{"formula": "Ga0.5Al0.5N–In0.25Al0.625Ga0.125N heterointerface grown on GaN(0001)", "xc": "HSE06+SOC", "remark": "this method failed a lab check: barrier for holes", "Ev(first layer) - Ev(second layer) [eV]": -0.185}
{"formula": "Co3Ni", "sg": "P63/mmc", "xc": "r2SCAN", "shear modulus [GPa]": 114, "Young modulus [GPa]": 293}
{"formula": "F4LaTl", "sg": "P4/mmm", "case": "(101) face", "xc": "r2SCAN", "specific surface energy [J m-2]": 0.3}
{"formula": "ZnGa2O4 (110) [Fd-3m]/BaTiO3 (110) [P4mm] stack, lattice match 2", "xc": "r²SCAN+rVV10 with HSE06 band edges", "Ev(film) - Ev(substrate) [eV]": -0.178, "Ec(film) - Ec(substrate) [eV]": 0.957}
{"formula": "TmOI (001) [P4/nmm] with a NbRuSb (100) [F-43m] overlayer", "xc": "r²SCAN+rVV10", "work of separation W_sep [J m-2]": 0.569, "minimum atom–atom distance between film and substrate [Å]": 2.81, "interface dipole (ID) [eV]": 0.330}
{"formula": "HgCdTe2 (100) [P-4m2] [zincblende (110)] with a ScAlN2 (100) [Pmc21] [wurtzite (11-20)] overlayer", "xc": "r²SCAN+rVV10", "work of separation W_sep [J m-2]": 0.754, "minimum atom–atom distance between film and substrate [Å]": 2.17, "interface dipole (ID) [eV]": -1.81}
{"formula": "BeSe (111)A [F-43m] with a Pd (111) [Fm-3m] overlayer", "xc": "r²SCAN+rVV10", "remark": "this method failed a lab check: work of separation", "work of separation W_sep [J m-2]": 1.53}
{"formula": "K2Se3 (110) [Cmc21]/GeS (100) [Pnma] stack", "xc": "r²SCAN+rVV10 with HSE06 band edges", "Ev(film) - Ev(substrate) [eV]": -0.0809, "Ec(film) - Ec(substrate) [eV]": -0.286}